Simulation summary

| compound | system | theory | remark | result |
|---|---|---|---|---|
| amorphous indium gallium zinc oxide with an atomic ratio of In:Ga:Zn = 2:3:1 | In atom (neighbours O at 2.08, 2.14, 2.16, 2.21, 2.41 and 2.43 Å; nearest metal Ga at 3.08 Å; 5.07 Å from the defect) at an O vacancy with one H 3.4 Å away (charge 0; as H on metal; the missing O was bonded to 2 In and 2 Ga; the metals nearest to the vacant site are In at 2.2 Å, In at 2.3 Å, Zn at 2.4 Å, In at 2.7 Å and Ga at 3.2 Å) | HSE06 on r2SCAN geometries | a learned potential made the glass; this form is never the stable one in HSE06 | net s spin on the atom (in its PAW sphere) 0.003 electrons; net p spin on the atom (in its PAW sphere) 0.001 electrons; net d spin on the atom (in its PAW sphere) 0.000 electrons |
| protonolysis reaction Co(CH2CHCH2)(CO)3 + CH3CH(CH3)OH → Co(CH3CH(CH3)O)(CO)3 + CH3CHCH2 in the gas phase | - | transition-state theory with Eckart tunneling on ωB97M-V//ωB97X-D3(BJ) | this method missed its lab check on rates; needs a change of spin, so may be far slower; another path, which needs no crossing of spins, may set the rate | log10 of the rate constant in cm³ molecule⁻¹ s⁻¹ (100 °C, triplet path, high-pressure limit) -27.1; log10 of the rate constant in cm³ molecule⁻¹ s⁻¹ (200 °C, triplet path, high-pressure limit) -24.4; log10 of the rate constant in cm³ molecule⁻¹ s⁻¹ (300 °C, triplet path, high-pressure limit) -22.5; log10 of the rate constant in cm³ molecule⁻¹ s⁻¹ (400 °C, triplet path, high-pressure limit) -21.2 |
| fluorinated hexagonal (wurtzite) ZnO(10-10) with a surface F density of 11.9 nm⁻² | surface Zn atom (bonded to 3 O, and to Cl of the adsorbate; 2.6 Å below the adsorbate-free surface's top heavy atom) beside reacted TiCl4 (split into Cl3Ti (on F, O and Zn) and Cl (on Zn)), adsorption density 0.75 nm⁻² | PBEsol ΔSCF on r2SCAN+rVV10 geometries | its lab check passed, but had no case like this; the surface is metastable, as it has a lower form; its calibration, in a metal, may not carry over; other products may be lower | core-level Zn 2p3/2 binding energy (from the vacuum level of the adsorbate-free surface, calibrated to one measured line) 1027.91 eV |
| amorphous In-Ga-Zn oxide (In:Ga:Zn = 2:1:3) | Zn atom (bonded to 4 O at 1.90 to 2.06 Å) (the lower in coupling of 2 such), defect-free, quenched sample 5 | r2SCAN with semicore states | such values missed their lab check; a learned potential made the glass | quadrupole coupling C_Q of ⁶⁷Zn 17.9 MHz |